compound, space group, system, theory, remark, ionisation energy [eV]
SiAs, -, "neutral Si vacancy (site 2 of 3) in a sheet, 36-atom cell", DFT-r2SCAN, -, 5.27
CaTlBr3, P2_1/m, "2D slab, 2-layer-thick film", rVV10, -, 6.43
(010) InAl2Sb3 surface, Cc, 6.7 Å thick, DFT-HSE06, -, 5.18
Hf2SnS4Se2, Cm, "2D slab, 2-layer-thick film", WC, doubtful, 6.06